According to HSE06 on r2SCAN geometries, a Ga atom (bonded to 4 O at 1.80 to 1.90 Å) in low-density amorphous InGaZnO4 (4.75 g/cm³) (melt-quench model no. 6, without defects) (remark: such values missed their lab check; a learned potential made the glass) has a ⁷¹Ga quadrupolar coupling constant C_Q of -18.9 MHz.